First-principles data

tetragonal K2NaBiF6 [P4/mmm, tetragonal] by PET-MAD-S 1.6 (machine-learned potential) (remark: without LO-TO splitting) -> highest Γ-point phonon frequency 448 1/cm
Hg2SnBr6, 2D sheet by HSE06 -> calculated electronic band gap 2.42 eV
Lu2AuAlSe5 [P3m1], at 0.5 GPa by rev-vdW-DF2 -> volume 23.5 Å³/atom
cubic Sr2ZrTiO6 [Fm-3m, cubic], -1% strain applied along the [001] axis by PBE -> strain energy per atom 1.252 meV atom⁻¹, uniaxial stress σ (positive in tension) -2.888 GPa
monoclinic Ti4CN3 [C2/m, monoclinic] by PBE -> shortest bond length from Ti to its first coordination sphere 2.116 Å, d_max from Ti to its first coordination shell 2.152 Å
tetragonal Mg2HgZnO4 [P4/mmm, tetragonal] by r2SCAN -> unit-cell parameter a 4.480 Å, length of lattice vector c 4.466 Å, density 7.012 g/cm3, mean nearest-neighbor separation 2.233 Å, shortest bond length from Mg to its first coordination sphere 2.233 Å, d_max from Mg to its first coordination shell 2.240 Å
CeZr [R-3m], +0.5% biaxial strain in the (0001) plane by PBE -> electronic density of states near the Fermi level (within about 0.2 eV) 2.563 states/eV per atom, avg. Fermi velocity v_F 2.437 10⁵ m/s, strain energy per atom 0.263 meV atom⁻¹, half-trace of the in-plane stress tensor (compression negative) 0.560 GPa
Pb2LaBiO6 [P4/mmm] by PW91 -> electronic density of states near the Fermi level (within about 0.2 eV) 0.245 states/eV per atom
TiPtSe2Te2 [P3m1], +0.75% biaxial strain in the (0001) plane by LDA (remark: doubtful: the average over energy may be far from the value at the Fermi level itself, and can even change the other way) -> electronic density of states near the Fermi level (within about 0.4 eV) 0.419 states/eV per atom
orthorhombic IrPdSi2 [Pmc2_1, orthorhombic], lattice fixed to that of IrNiSi2 by PBE -> electronic density of states near the Fermi level (within about 0.2 eV) 0.233 states/eV per atom
AlBCO, 2D sheet by SevenNet-l3i5 (machine-learned potential) (remark: without LO-TO splitting) -> highest Γ-point phonon frequency 1093 1/cm
tetragonal Cd4ZnSe5 [I-4m2, tetragonal], -0.8% strain applied along the [001] axis by r2SCAN -> average transverse strain 0.337 %
orthorhombic InGaAl2Sb4 [Pmm2, orthorhombic], under 4 GPa pressure by PBEsol -> unit-cell parameter a 4.317 Å, lattice constant b 8.654 Å, length of lattice vector c 6.072 Å, density 5.311 g/cm3, mean nearest-neighbor separation 2.617 Å, shortest bond length from Sb to its first coordination sphere 2.586 Å
In2TeSe, 2D sheet, -2% in-plane uniaxial strain perpendicular to the shortest lattice vector by HSE06 -> calculated electronic band gap 1.82 eV
tetragonal Fe2CoNi [P4/mmm, tetragonal] by MEAM (force field) -> lowest zone-center optical phonon frequency (negative if imaginary) 197.1 1/cm
SrLa2SnO6 [P21/c] by PBEsol -> volume 15.5 Å³/atom